DFT results

| compound | space group | case | functional | remark | result |
|---|---|---|---|---|---|
| TaMoN | No. 129 | -0.8% uniaxial strain along [100] | DFT (PBE) | - | density of states within about 0.2 eV of the Fermi level 0.258 states/eV per atom; energy relative to the unstrained cell 1.118 meV/atom; uniaxial stress, positive in tension -3.624 GPa |
| ZrSi2 | Cmcm | - | vdW-DF | - | density of states within about 0.2 eV of the Fermi level 0.288 states/eV per atom |
| PdAuSn$_6$Bi$_2$ | No. 3 | -1.2% biaxial strain in the (100) plane | rev-vdW-DF2 | doubtful | density of states within about 0.2 eV of the Fermi level 0.386 states/eV per atom |
| Au$_4$PbBi | No. 216 | -1.6% biaxial strain in the (001) plane | DFT (PBE) | - | density of states within about 0.2 eV of the Fermi level 0.349 states/eV per atom; mean in-plane stress, positive in tension -0.926 GPa |
| ZnGeSe$_2$ | No. 99 | on the lattice of SnGeSe2 | SCAN | - | density of states within about 0.2 eV of the Fermi level 0.189 states/eV per atom; mean Fermi velocity 5.376 10⁵ m/s |
| ordered Sn$_{0.5}$Ge$_{0.5}$ | No. 69 | +2.25% shear strain between [010] and [100] | DFT (PBE) | - | density of states within about 0.2 eV of the Fermi level 0.406 states/eV per atom; energy relative to the unstrained cell 1.243 meV/atom; shear stress 0.648 GPa |
| beta′-AgZn | No. 221 | - | DFT (PBE) | - | density of states within about 0.2 eV of the Fermi level 0.249 states/eV per atom; mean Fermi velocity 14.00 10⁵ m/s |
| Mn$_3$Ru$_3$Sn$_2$ | No. 99 | - | DFT (PBE) | - | density of states within about 0.2 eV of the Fermi level 0.977 states/eV per atom; spin polarisation near the Fermi level 10.52 %; largest spin moment on one atom 2.730 μB |
| TiTaC$_2$ | No. 123 | - | DFT-LDA | - | density of states within about 0.2 eV of the Fermi level 0.293 states/eV per atom; mean Fermi velocity 6.808 10⁵ m/s |
| BiTaS2Se2 | Cm | +3% uniaxial strain along [010], other dimensions held | PBE+D3(BJ) | - | density of states within about 0.2 eV of the Fermi level 0.242 states/eV per atom; energy relative to the unstrained cell 6.708 meV/atom; uniaxial stress, positive in tension 2.997 GPa |
| HfW$_2$VN$_2$ | No. 99 | at 8 GPa | r2SCAN meta-GGA | - | density of states within about 0.2 eV of the Fermi level 0.388 states/eV per atom |
| hexagonal NbTe₄W | P6̄m2 | biaxially strained by +2% in the (0001) plane, cell otherwise fixed | DFT (PBEsol) | - | density of states within about 0.2 eV of the Fermi level 0.551 states/eV per atom |
| PtCoO$_2$ | No. 166 | +3% uniaxial strain along [0001] | DFT (PBEsol) | doubtful | density of states within about 0.2 eV of the Fermi level 0.214 states/eV per atom |
| CuAuZn$_2$Ge$_2$ | No. 160 | -2% uniaxial strain along [0001] | optB88-vdW | - | density of states within about 0.2 eV of the Fermi level 0.300 states/eV per atom |
| ordered Zr$_{0.5}$Ti$_{0.5}$N | No. 166 | - | DFT (PBEsol) | - | density of states within about 0.2 eV of the Fermi level 0.387 states/eV per atom; mean Fermi velocity 6.879 10⁵ m/s |
| HfZrWMo3 | R3m | +1.5% biaxial strain in the (0001) plane | DFT (PBEsol) | - | density of states within about 0.2 eV of the Fermi level 0.518 states/eV per atom; energy relative to the unstrained cell 7.377 meV/atom; mean in-plane stress, positive in tension 4.350 GPa |